Simulation summary

1. ordered Sn₀.₅Ge₀.₅As₂Te₄ (C2/m): r²SCAN+rVV10 formation energy from the elements -0.03 eV atom⁻¹
2. PuIr3B2 (P6/mmm): MS-PBEl formation energy from the elements -0.57 eV atom⁻¹
3. HfCu5Au4 (C2/m): SevenNet-0 (machine-learned potential) formation energy from the elements -0.15 eV atom⁻¹
4. Cu₄ZrSnO₆ (copper zirconium tin oxide) (Cm): PBEsol formation energy from the elements -1.19 eV atom⁻¹
5. TaNiSi₂ (tantalum nickel silicide) (Cmcm): r2SCAN formation energy from the elements -0.31 eV atom⁻¹
6. intermetallic TiBi (P6₃/mmc), starting from the NiAs-type structure: RPA@r²SCAN formation energy from the elements -0.24 eV atom⁻¹
7. RbKZnTe (rubidium potassium zinc telluride) (F4̄3m): SevenNet-0 (machine-learned potential) formation energy from the elements -0.53 eV atom⁻¹
8. Cr5Al2C3 (R-3m): r2SCAN formation energy from the elements -0.06 eV atom⁻¹
9. Ti7P3 (P63mc): HSE06 formation energy from the elements -1.03 eV atom⁻¹
10. YAgSeTe (R3̄m): GAM (remark: doubtful: it includes the strain energy of another functional's geometry) formation energy from the elements -0.68 eV atom⁻¹
11. Mg₂PdO₃ (magnesium palladium oxide) (Immm): LDA (remark: doubtful: it includes the strain energy of another functional's geometry) formation energy from the elements -2.21 eV atom⁻¹
12. cubic perovskite LaNiO₃: RPA@r²SCAN formation energy from the elements -2.33 eV atom⁻¹
13. intermetallic RuIrNi₂Cu₈ (I4/mmm): r2SCAN formation energy from the elements 0.12 eV atom⁻¹
14. intermetallic TiMoNiAl₅ (P2): PET-OMat-S (machine-learned potential) formation energy from the elements -0.33 eV atom⁻¹
15. Y2AuPt3 (P4mm): TM formation energy from the elements -0.79 eV atom⁻¹
16. C₁₂H₄Cl₄Se₂S₄ (P1̄): r²SCAN+rVV10 formation energy from the elements 0.10 eV atom⁻¹
17. SrCaO2 (P-3m1), P-3m1 order with 12% unlike pairs: HSE06 formation energy from the elements -2.74 eV atom⁻¹
18. RbSrSb (rubidium strontium antimonide) (P6₃/mmc): PBEsol+D3 formation energy from the elements -0.80 eV atom⁻¹
19. Mn₃ZnGe₂ (manganese zinc germanide) (P6/mmm): PBEsol formation energy from the elements 0.03 eV atom⁻¹
20. intermetallic Mg₂Y₃ (P4/mmm): HSE06 (remark: doubtful: it includes the strain energy of another functional's geometry) formation energy from the elements -0.11 eV atom⁻¹
21. Lu2TiNbO7 (Cm): r2SCAN formation energy from the elements -3.43 eV atom⁻¹
22. Cs₂In₂Bi₂S (cesium indium bismuth sulfide) (I4/mmm): PET-MAD-S 1.6 (machine-learned potential) formation energy from the elements -0.51 eV atom⁻¹
23. PuS (Pm-3m): SevenNet-l3i5 (machine-learned potential) formation energy from the elements -1.50 eV atom⁻¹; vs measured: PuS (Fm-3m): formation enthalpy = -105 kcal/mol (298 K)
24. Ba₂GeO₂S₂ (P2₁/m): PBEsol formation energy from the elements -2.06 eV atom⁻¹
25. ordered VMn₂Ge₀.₅Si₀.₅ (P4/mmm): HSE06 formation energy from the elements 0.53 eV atom⁻¹
26. La3AgN3 (P4/mmm): LDA (remark: doubtful: it includes the strain energy of another functional's geometry) formation energy from the elements -1.26 eV atom⁻¹
27. InGa3PSb3 (Amm2): PET-MAD-S 1.6 (machine-learned potential) formation energy from the elements -0.26 eV atom⁻¹
28. YWO4 (Cmmm): r2SCAN formation energy from the elements -2.85 eV atom⁻¹
29. Zr5GaGe2 (I4/mcm): PET-OMat-S (machine-learned potential) formation energy from the elements -0.67 eV atom⁻¹
30. intermetallic TiCuGa₂ (Cmcm): LDA (remark: doubtful: it includes the strain energy of another functional's geometry) formation energy from the elements -0.31 eV atom⁻¹
31. intermetallic CoNi₃Pt₄ (I4/mmm): SevenNet-l3i5 (machine-learned potential) formation energy from the elements -0.11 eV atom⁻¹
32. Y₃MnAl₃SiGe (P6̄), ferromagnetically ordered: LDA (remark: doubtful: it includes the strain energy of another functional's geometry) formation energy from the elements -0.66 eV atom⁻¹